Calculated properties

compound & space group & case & functional & E_form [eV atom⁻¹] \\
\hline
HgAu2Se2 & C2/m, monoclinic & - & HSE06+D3 & -0.1 \\
Cu13Ti5Se16 & I-42m & - & r2SCAN+rVV10 & -0.6 \\
Pt8In2P & P4/mmm, tetragonal & - & r²SCAN & -0.5 \\
YPt2Si2 & P4/nmm, tetragonal & - & PBE & -1.1 \\
ErRh2Si & Pnma, orthorhombic & - & PBE & -1.0 \\
Zr3Cu4Si4 & Immm, orthorhombic & - & r²SCAN & -0.6 \\
AcHfF7 & R3, rhombohedral & - & r²SCAN & -4.3 \\
LaCu2O4 & I4_1/a, tetragonal & no spin & PBE & -1.6 \\